Task: estimate the PET-OMat-S (machine-learned potential) result for the Co1 Hf2 Ni3 Si4(010) surface (Cm, #8) (3.7 Å film) (remark: doubtful: the cells may differ in a second way, such as a distortion that only some of them made, so their differences needn't come from the stated change).
Answer: surface formation energy 2.0 J m-2

Q: What does PBE give for the (010) surface of marcasite-type OsP2 (Pnnm) (8.8 Å film) (remark: doubtful: it includes the strain energy of another functional's geometry)?
A: The surface formation energy is 1.9 J m-2.

Q: What does PBE give for the (11-20) surface of K4ZnP2 (R-3m) (14.2 Å film)?
A: The surface formation energy is 0.3 J m-2.

Q: What does MACE-MPA-0+D3(BJ) (machine-learned potential) give for the Ba1 P1 Se3(010) surface (P21/c, #14) (12.2 Å film)?
A: The surface formation energy is 0.5 J m-2.

Q: What does r2SCAN give for the (110) surface plane of tetrataenite (NiFe) (14.0 Å film) (remark: doubtful: it includes the strain energy of another functional's geometry)?
A: The surface formation energy is 2.6 J m-2.

Task: estimate the MACE-MPA-0 (machine-learned potential) result for the Al6 Ni5 Pd1(001) surface (C2/m, #12) (18.4 Å film).
Answer: surface formation energy 1.5 J m-2

Q: What does r2SCAN+rVV10 give for the Ag1 In3 Ni1(11-20) surface (P3m1, #156) (7.0 Å film) (remark: doubtful: it includes the strain energy of another functional's geometry)?
A: The surface formation energy is 1.0 J m-2.

Task: estimate the RPBE result for the hcp Gd(0001) surface (P63/mmc, #194) (8.5 Å film) (remark: doubtful: it includes the strain energy of another functional's geometry).
Answer: surface formation energy 0.8 J m-2